Mo1 Rh1 Ru1 Si1 (I4/mmm) by MS-PBEl -> D(E) averaged from about 0.4 eV below to about 0.4 eV above E_F 0.388 states/eV per atom
Ag2Au3Sn (P1) by r²SCAN -> D(E) averaged from about 0.4 eV below to about 0.4 eV above E_F 0.257 states/eV per atom, frequency of the highest optical mode at Γ in the computed cell 143.5 cm^-1, ΔE_mix vs. R32 Au5Sn and R32 Ag5Sn -46.96 meV/atom
N2 Ti3 Zr1 (Imma) by HSE -> D(E) averaged from about 0.4 eV below to about 0.4 eV above E_F 0.355 states/eV per atom
Cr1 Rh9 Ta2 (P-3m1) by r2SCAN+rVV10 -> D(E) averaged from about 0.4 eV below to about 0.4 eV above E_F 0.791 states/eV per atom, spin polarization near E_F 22.71 %, maximum local spin moment 2.842 μB
Cr1 Pd2 (Fmmm) by GGA-PBEsol -> D(E) averaged from about 0.4 eV below to about 0.4 eV above E_F 0.860 states/eV per atom, modulus of rigidity (Hill average) 91.07 GPa, modulus of elasticity (Hill average) 234.9 GPa, frequency of the highest optical mode at Γ in the computed cell 275.3 cm^-1, maximum local spin moment 2.422 μB, Poisson's ratio (Voigt–Reuss–Hill average) 0.289
C1 N5 Ti6 (R32) by r²SCAN -> D(E) averaged from about 0.4 eV below to about 0.4 eV above E_F 0.536 states/eV per atom, spin polarization near E_F 45.59 %, maximum local spin moment 0.402 μB
Mg6 Ni1 Pd4 Pt1 (I4/mmm), +0.8% axial strain in the [001] direction by r²SCAN -> D(E) averaged from about 0.4 eV below to about 0.4 eV above E_F 0.289 states/eV per atom, ΔE vs. the undeformed cell 0.188 meV/atom, uniaxial stress (tension positive) 0.517 GPa
Hf1 Nb1 O7 Si2 (C2), keeping the HfVSi2O7 lattice by HSE -> D(E) averaged from about 0.4 eV below to about 0.4 eV above E_F 0.241 states/eV per atom